First-principles data

According to r2SCAN meta-GGA, a Zn atom (bonded to 5 O; 3.67 Å from the defect) at interstitial H (charge +1; as a hydroxyl; nearest metals In at 2.6 Å, In at 2.6 Å, Zn at 2.8 Å, Ga at 3.0 Å and Ga at 3.0 Å) in a-InGaZnO4 at a low density of 5.53 g/cm³ (remark: not checked against measurements; a learned potential made the glass; without the cell's charged background, about 0.2 eV higher per unit of positive charge; with the core hole its sign may differ) has a ΔEB(Zn 1s, initial state) with respect to the pristine-film Zn average of 0.06 eV and a Zn 1s binding energy shift without final-state effects, relative to the same atom in the absence of the defect of 0.05 eV.